Simulation summary

Formula; Space group; Case; Theory; Remark; Total magnetic moment per atom [μB/atom]
TiN; -; (110)-oriented slab, approximately 9 Å thick, with Cr on the outermost Ti sites; GGA-PBE; -; 0.20
HfMoFe4; P6_3mc; -; GGA-PBEsol; doubtful; 0.19
rocksalt EuO; -; (001) surface plane, slab thickness = 5.1 Å; DFT-LDA; -; 3.50
ordered CrSe0.5Te0.5; P4mm; nanosheet, 1L nanosheet; rev-vdW-DF2; doubtful; 0.16
LaTe; -; (001) film, about 10 Å thick, with Ce for the outermost La; WC; -; 0.00
RuIrCo; P3m1; (11-20) surface plane, slab thickness = 3.9 Å; DFT-LDA; -; 0.38
CoFe; R-3m; (11-20) surface, 8.7 Å film; GGA-PBE; -; 2.10
Cr2Si2Te5S; -; nanosheet; DFT-LDA; -; 0.60
NiO; Fm-3m; (110) surface plane, slab thickness = 7.4 Å; GGA-PBE; "not the ground state; doubtful"; 0.39
LaMnSi2; Cmcm; (001) surface plane, slab thickness = 4.0 Å; GGA-PBEsol; -; 0.85
TiTaO4; Cmmm; (010) surface plane, slab thickness = 6.7 Å; r2SCAN+rVV10; -; 0.17
spinel GeNi2O4; -; -; GGA-PBEsol; -; 0.57